## barium lanthanum zinc oxide (BaLa$_2$ZnO$_5$) [#140], Au replacing Zn, 1 in every 4 substituted
r²SCAN results
total magnetization of the cell: 1 μB
largest atomic spin magnetic moment: 0.247 μB

## Tl$_2$GeSe$_3$ [#2], vanadium replacing Ge, 1 in every 6 substituted
GGA-PBEsol results
total magnetization of the cell: 1 μB
largest atomic spin magnetic moment: 0.799 μB

## FeAg$_2$GeSe$_4$ [#6], Sb replacing Ge, 1 in every 4 substituted
r²SCAN results
remark: doubtful: the moment doesn't fit the electron count, so bands are partly filled on this k-mesh
total magnetization of the cell: 0.888 μB
largest atomic spin magnetic moment: 3.433 μB

## titanite-type CaGe2O5 [C2/c], Ir substituting for Ca, 1 in 4
Hartree-Fock results
total magnetization of the cell: 1 μB
largest atomic spin magnetic moment: 0.677 μB

## Al$_6$PAs$_3$Sb$_2$ [#156], neutral Sb vacancy (site 1 of 2), cell size N$_{atoms}$ = 48
HISS results
remark: doubtful
total magnetization of the cell: 0.500 μB
largest atomic spin magnetic moment: 0.062 μB

## AlB2N3 [P63mc], Si substituting for Al, 12.5% Si
optB88-vdW results
total magnetization of the cell: 1 μB
largest atomic spin magnetic moment: 0.202 μB

## ilmenite-type NbLiO$_3$, Gd replacing Nb, 1 in every 8 substituted
SOGGA results
total magnetization of the cell: 7 μB
largest atomic spin magnetic moment: 6.767 μB

## chalcopyrite GaCuSe$_2$, Cr replacing Cu, 1 in every 8 substituted
r²SCAN results
total magnetization of the cell: 4.958 μB
largest atomic spin magnetic moment: 3.965 μB

## FeIr$_3$ intermetallic [#221], Pt replacing Ir, 8.33% Pt doping
optB86b-vdW+SOC results
remark: doubtful
total magnetization of the cell: 11.43 μB
largest atomic spin magnetic moment: 2.496 μB

## potassium yttrium indium iodide (KYIn$_2$I$_6$) [#146], S replacing I (2-fold site), 1 in every 18 substituted
r2SCAN+rVV10 results
total magnetization of the cell: 1 μB
largest atomic spin magnetic moment: 0.233 μB

## ZrTiZn4 [F-43m], neutral Zr vacancy, 24-atom cell
AM05 results
remark: doubtful
total magnetization of the cell: 4.176 μB

## BeTe [F-43m], Pt substituting for Be, 1 in 16
GGA-PBEsol results
remark: doubtful: the moment doesn't fit the electron count, so bands are partly filled on this k-mesh
total magnetization of the cell: 0.889 μB
largest atomic spin magnetic moment: 0.276 μB

## Si2CN4 [Aea2], Mn substituting for Si, 12.5% Mn
DFT-LDA results
total magnetization of the cell: 3 μB
largest atomic spin magnetic moment: 2.468 μB

## lithium zinc nitride (Li$_4$ZnN$_2$) [#166], neutral antisite Li on the Zn sublattice, cell size N$_{atoms}$ = 28
r²SCAN results
remark: doubtful
total magnetization of the cell: 0.480 μB
largest atomic spin magnetic moment: 0.092 μB

## SrCsSbBr$_6$ [#149], neutral antisite Sb on the Br sublattice, cell size N$_{atoms}$ = 27
r²SCAN results
total magnetization of the cell: 1.999 μB
largest atomic spin magnetic moment: 0.721 μB

## rubidium vanadium fluoride (Rb$_2$VF$_4$) [#139], Cs replacing Rb, 1 in every 8 substituted
r2SCAN+rVV10 results
total magnetization of the cell: 0.000 μB
largest atomic spin magnetic moment: 2.396 μB

## rubidium silver oxide (RbAgO$_2$) [#63], N replacing O, 1 in every 16 substituted
GGA-PBEsol results
total magnetization of the cell: 1 μB
largest atomic spin magnetic moment: 0.656 μB

## magnesium selenide (MgSe) [#136], P replacing Se, 1 in every 16 substituted
MVS results
total magnetization of the cell: 0.995 μB
largest atomic spin magnetic moment: 0.332 μB

## 3R-CuScO$_2$, As replacing Cu, 1 in every 7 substituted
BEEF-vdW results
total magnetization of the cell: 1.999 μB

## CaV2O6 [C2/m], Ti substituting for V, 1 in 6
PBEsol+SOC results
total magnetization of the cell: 0.999 μB
largest atomic spin magnetic moment: 0.363 μB
highest atom-resolved orbital moment m$_L$ in absolute value: 0.002 μB

## indium cadmium bromide (InCdBr$_3$) [#62], Te replacing Br (2-fold site), 1 in every 24 substituted
DFT-LDA results
total magnetization of the cell: 1 μB
largest atomic spin magnetic moment: 0.473 μB

## HP-Bi$_2$O$_3$, Pd replacing Bi (5-fold site), 6.25% Pd doping
GGA-PBEsol results
total magnetization of the cell: 1 μB
largest atomic spin magnetic moment: 0.432 μB

## Al$_3$In$_3$P$_2$As$_4$ [#156], Ge replacing P (next to 4 Al), 1 in every 6 substituted
GGA-PBEsol results
remark: doubtful: the moment doesn't fit the electron count, so bands are partly filled on this k-mesh
total magnetization of the cell: 0.512 μB
largest atomic spin magnetic moment: 0.056 μB

## CuAu-ordered CuInS2 [P-4m2], Co substituting for In, 1 in 8
BEEF-vdW results
remark: doubtful: the moment doesn't fit the electron count, so bands are partly filled on this k-mesh
total magnetization of the cell: 2.888 μB
largest atomic spin magnetic moment: 2.132 μB